Ag7Al2 (space group P-3m1, no. 164) by r²SCAN → magnetic moment per atom 0.00 μ_B/atom
YTa3C4 (space group R-3m, no. 166) by PBEsol → magnetic moment per atom 0.00 μ_B/atom
ScAlB4 (space group P6/mmm) by r²SCAN → magnetic moment per atom 0.00 μ_B/atom
Ti4In2C3 (space group P63/mmc) by r²SCAN+rVV10 → magnetic moment per atom 0.00 μ_B/atom
CaAl2S4 (space group P-3m1, no. 164) by r²SCAN+rVV10 → magnetic moment per atom 0.00 μ_B/atom
K4Nb4B7AsO24 (space group P1, no. 1) by r²SCAN → magnetic moment per atom 0.00 μ_B/atom
MgRuRhIrGeSi (space group Pnma, no. 62) by r²SCAN → magnetic moment per atom 0.00 μ_B/atom
NiRh3 (space group Cmcm, no. 63) by r²SCAN → magnetic moment per atom 0.78 μ_B/atom
Hf6Ta3Sn4C6 (space group R-3m, no. 166) by r²SCAN → magnetic moment per atom 0.00 μ_B/atom
CsK2BiO3 (space group P213, no. 198) by HSE06 → magnetic moment per atom 0.00 μ_B/atom
BaRh2Zn2 (space group I4/mmm, no. 139) by r²SCAN → magnetic moment per atom 0.00 μ_B/atom
GaTh2GeTe2 (space group Immm, no. 71) by r²SCAN → magnetic moment per atom 0.00 μ_B/atom
Ba2ZnO3 (space group Imm2) by r²SCAN → magnetic moment per atom 0.00 μ_B/atom
ScClF2 (space group Pmmn) by HSE06+D3 → magnetic moment per atom 0.00 μ_B/atom
La6Mg19Al4 (space group F-43m) by r²SCAN → magnetic moment per atom 0.00 μ_B/atom
Na3PO3S (space group R3c, no. 161) by r²SCAN → magnetic moment per atom 0.00 μ_B/atom